Calculated properties

Calculations on Si2GeO6 (C222) (+2% biaxial strain in the (010) plane, other dimensions held) with DFT-PBEsol yield an E(ε) − E(0) of 9.789 meV per atom and an average in-plane stress (σ_xx + σ_yy)/2 (tensile > 0) of 5.448 GPa. Calculations on scandium gold germanide (ScAuGe) (P6_3mc, hexagonal) (+1% (11-20) biaxial strain) with DFT-PBEsol yield an E(ε) − E(0) of 1.726 meV per atom and an average in-plane stress (σ_xx + σ_yy)/2 (tensile > 0) of 1.532 GPa. With rigid-ion Morse (force field), we obtain for brookite titanium dioxide (-1.5% (001) biaxial strain) an E(ε) − E(0) of 6.084 meV per atom and an average in-plane stress (σ_xx + σ_yy)/2 (tensile > 0) of -6.085 GPa. With PBE+D4, we obtain for a sheet of Bi2Te3 (+2.25% biaxial strain in its plane) an E(ε) − E(0) of 7.040 meV per atom and a mean in-plane 2D stress (positive = tensile) of 1.468 N/m. With rev-vdW-DF2, we obtain for WMoO6 (P21/m) (+2% biaxial strain in the (001) plane) an E(ε) − E(0) of 8.454 meV per atom and an average in-plane stress (σ_xx + σ_yy)/2 (tensile > 0) of 5.228 GPa. Calculations on As3 Ga2 In2 Sb1 (Pm, monoclinic) (+2% (001) biaxial strain) with PET-MAD-S 1.6 (machine-learned potential) yield an E(ε) − E(0) of 7.102 meV per atom and an average in-plane stress (σ_xx + σ_yy)/2 (tensile > 0) of 2.075 GPa. With DFT-PBEsol, we obtain for hafnium titanium oxide (HfTi3O8) (C2/m, monoclinic) (+2.4% (001) biaxial strain) an E(ε) − E(0) of 12.30 meV per atom and an average in-plane stress (σ_xx + σ_yy)/2 (tensile > 0) of 7.683 GPa. With PET-OMat-S (machine-learned potential), we obtain for magnesium scandium gallium oxide (Mg3ScGaO6) (R3m, rhombohedral) ([1-100]–[0001] shear strain: +2.25%) an E(ε) − E(0) of 1.148 meV per atom and a shear stress τ of 1.353 GPa. With GFN1-xTB (tight binding), we obtain for gallium aluminum arsenide (GaAl3As4) (P2/m, monoclinic) (+2% (100) biaxial strain, out-of-plane dimension fixed) (remark: doubtful: it relaxed to a cell whose proportions differ from the given one's by over 8%) an E(ε) − E(0) of 7.335 meV per atom and an average in-plane stress (σ_xx + σ_yy)/2 (tensile > 0) of 3.154 GPa. With SevenNet-l3i5 (machine-learned potential), we obtain for gamma-TiCu (P4/nmm) (-0.8% uniaxial strain along [100]) an E(ε) − E(0) of 0.162 meV per atom and a uniaxial stress (tension positive) of -0.446 GPa. Calculations on zinc-blende ZnSe (F-43m) (-0.5% biaxial strain in the (001) plane) with Stillinger-Weber (force field) yield an E(ε) − E(0) of 0.323 meV per atom and an average in-plane stress (σ_xx + σ_yy)/2 (tensile > 0) of -0.454 GPa. With MACE-MPA-0 (machine-learned potential), we obtain for manganese vanadium silicide (MnVSi2) (P2_1, monoclinic) (-1.2% uniaxial deformation along [010]) an E(ε) − E(0) of 1.408 meV per atom and a uniaxial stress (tension positive) of -3.017 GPa. With DFT-PBE, we obtain for indium aluminum phosphide (InAlP2) (P-4m2, tetragonal) (+2% strain along the [001] axis, no transverse cell relaxation) an E(ε) − E(0) of 3.035 meV per atom and a uniaxial stress (tension positive) of 2.014 GPa. With PET-OMat-S (machine-learned potential), we obtain for Y3Cu2 (P63/m) (+3% biaxial strain in the (11-20) plane) an E(ε) − E(0) of 8.183 meV per atom and an average in-plane stress (σ_xx + σ_yy)/2 (tensile > 0) of 1.772 GPa. With optB88-vdW, we obtain for PdHg2Zn (Pmm2) (+1.5% biaxial strain in the (001) plane) (remark: doubtful) an E(ε) − E(0) of 1.896 meV per atom. Calculations on a two-dimensional (2D) nanosheet of antimony telluride (biaxial in-plane strain ε = -1%) with PBE+D4 yield an E(ε) − E(0) of 1.650 meV per atom and a mean in-plane 2D stress (positive = tensile) of -0.834 N/m. Calculations on B3 beryllium sulfide (-0.75% uniaxial deformation along [001]) with DFT (LDA) yield an E(ε) − E(0) of 0.370 meV per atom and a uniaxial stress (tension positive) of -0.950 GPa. Calculations on As2 Ga4 In1 P3 (R3m, rhombohedral) (+3% strain along the [0001] axis, no transverse cell relaxation) with PET-OMAD-S (machine-learned potential) yield an E(ε) − E(0) of 8.405 meV per atom and a uniaxial stress (tension positive) of 3.958 GPa. Calculations on indium gallium nitride (InGaN2) (P3m1, trigonal) (+1.5% (0001) biaxial strain) with GFN1-xTB (tight binding) yield an E(ε) − E(0) of 3.095 meV per atom and an average in-plane stress (σ_xx + σ_yy)/2 (tensile > 0) of 2.277 GPa. Calculations on fcc nickel (+1.6% (111) biaxial strain) with EAM (force field) yield an E(ε) − E(0) of 6.278 meV per atom and an average in-plane stress (σ_xx + σ_yy)/2 (tensile > 0) of 5.495 GPa. With PET-OMat-S (machine-learned potential), we obtain for Hf2TiGeSi4 (Pm) (-1.2% uniaxial strain along [010]) an E(ε) − E(0) of 1.062 meV per atom and a uniaxial stress (tension positive) of -1.634 GPa. With AIREBO (force field), we obtain for carbon (Fd-3m, cubic) (+1.5% (001) biaxial strain) an E(ε) − E(0) of 9.103 meV per atom and an average in-plane stress (σ_xx + σ_yy)/2 (tensile > 0) of 16.64 GPa. With GFN1-xTB (tight binding), we obtain for As1 Ga1 In1 P1 (R3m, rhombohedral) (+1.5% strain along the [0001] axis, no transverse cell relaxation) an E(ε) − E(0) of 2.009 meV per atom and a uniaxial stress (tension positive) of 1.744 GPa. With MACE-MPA-0 (machine-learned potential), we obtain for Ge1 Sb4 Sn1 Te8 (C2/m, monoclinic) (-1.6% (100) biaxial strain) an E(ε) − E(0) of 2.049 meV per atom and an average in-plane stress (σ_xx + σ_yy)/2 (tensile > 0) of -0.657 GPa.